DFT results

Compound	Symmetry	System	Functional	Remark	Result	lab value
monoclinic Sr2Pb4I5Br7	#6	-	PET-OMat-S (machine-learned potential)	doubtful: it includes the strain energy of another functional's geometry	SrPb2Br6–SrPb2I6 mixing energy (R-3m endmembers as reference) 7.414 meV atom⁻¹	-
orthorhombic MgCdO2	#59	-	r2SCAN+D3(BJ)	-	electron effective mass m* 0.26 m_0	-
orthorhombic ScInSi2O7	#74	-	DFT (PBEsol)	-	polycrystalline transverse sound velocity 4.912 km/s; Debye temperature from elastic wave velocities 773.1 K	-
tetragonal TiPd8(001) slab	#139	7.7 Å thick	hybrid DFT (HSE06)	-	calculated bandgap 0.00 eV	-
trigonal In6NP4As	#156	neutral vacant phosphorus site (Va_P) (site 1 of 4), relative to the pure elements, supercell of 36 atoms	r2SCAN+D3(BJ)-ATM	doubtful	energy of formation 2.78 eV	-
tetragonal FeCoNi4S8	#119	bismuth at the sulfur position (Bi_S) (next to 1 Co and 3 Ni), 1 of 16 replaced	DFT (PBEsol)	-	energy of substitution 1.33 eV	-
B-Nb2O5	#15	-	mBEEF	-	calculated largest energy gap near the Fermi level 3.054 eV; calculated energy of the lowest unoccupied state relative to the highest occupied state 3.054 eV	Nb2O5 (phase not stated): band gap = 3.4 eV (n-type)
monoclinic MgHfTi2O7	#5	selenium at the oxygen position (Se_O) (site 1 of 4), 1 of 21 replaced	hybrid DFT (HSE06)	-	calculated largest energy gap near the Fermi level 3.899 eV; calculated energy of the lowest unoccupied state relative to the highest occupied state 3.899 eV	-
monoclinic Ti4CrCN4	#12	neutral vacant nitrogen site (Va_N) (next to 2 Cr and 4 Ti), 30-atom supercell	DFT (PBEsol)	not the ground state	density of states N(E) averaged over approximately EF ± 0.4 eV 0.433 states/eV per atom; spin polarization near EF 3.68 %; net magnetic moment of the simulation cell (spin only) 4.481 μ_B; largest local spin magnetic moment μ_spin 1.846 μ_B	-
cubic TiAgCu4	#216	-	vdW-DF-cx	-	density of states N(E) averaged over approximately EF ± 0.4 eV 0.598 states/eV per atom	-
tetragonal ZrAg5(110) slab	#123	6.2 Å thick	hybrid DFT (HSE06)	doubtful: it includes the strain energy of another functional's geometry	E_surf 1.04 J m-2	-
triclinic Sc3Te2S2	#2	-	DFT (r2SCAN)	-	unit-cell parameter a 3.809 Å; b-axis lattice constant 6.617 Å; lattice parameter c 6.982 Å	-
trigonal Ba3ScHf2O9	#164	tin at the hafnium position (Sn_Hf), 1 of 4 replaced	hybrid DFT (HSE06)	-	energy of substitution 5.83 eV	-
hexagonal Ir3Co(11-20) slab	#187	4.0 Å thick	DFT (r2SCAN)	doubtful	WF 4.89 eV	-
CaPt4Au8	C2/m	Ag substituting for Au (next to 6 Au and 4 Pt), 1 in 16	r2SCAN+SOC	doubtful: it includes the strain energy of another functional's geometry	energy of substitution 0.06 eV	-
tetragonal SrNiGe3	#107	-	DFT (PBEsol)	-	frequency of the lowest Γ-point optical mode (negative values denote imaginary frequencies) 110.8 cm^-1	-
tetragonal CsCuF3(101) slab	#127	8.4 Å thick	hybrid DFT (HSE06)	-	E_surf 0.28 J m-2	-
Y6BiP2Te3	P-1	neutral Y vacancy (next to 1 Bi, 2 P and 3 Te), 36-atom cell	hybrid DFT (HSE06)	doubtful: the average over energy may be far from the value at the Fermi level itself, and can even change the other way	density of states N(E) averaged over approximately EF ± 0.4 eV 0.278 states/eV per atom	-
rhombohedral Cd3Zn2S2Se3	#160	-	hybrid DFT (HSE06)	-	calculated largest energy gap near the Fermi level 1.624 eV; calculated energy of the lowest unoccupied state relative to the highest occupied state 1.624 eV	-
triclinic Ba2NiTe4O10Cl2	#2	neutral vacant oxygen site (Va_O) (site 1 of 5), 38-atom supercell	DSH	-	calculated largest energy gap near the Fermi level 4.252 eV; calculated energy of the lowest unoccupied state relative to the highest occupied state 4.252 eV; net magnetic moment of the simulation cell (spin only) 4 μ_B; largest local spin magnetic moment μ_spin 1.821 μ_B	-
tetragonal Li2MgCdBi2	#115	-	hybrid DFT (HSE06)	-	calculated largest energy gap near the Fermi level 0.331 eV; calculated energy of the lowest unoccupied state relative to the highest occupied state 0.331 eV	-
rhombohedral Ba2PtCu	#160	-	PET-MAD-S 1.6 (machine-learned potential)	-	average volume per atom 36.1 Å3/atom	-
monoclinic CaYO2Cl(010) slab	#12	3.9 Å thick	DFT (LDA)	doubtful: it includes the strain energy of another functional's geometry	E_surf 0.88 J m-2	-
orthorhombic YNiGe2(100) slab	#63	8.1 Å thick	DFT (r2SCAN)	-	mean nearest-neighbour (NN) spacing 2.472 Å; vertical distance between the film's topmost and bottommost nuclei 6.608 Å; minimum nearest-neighbour distance 2.290 Å	-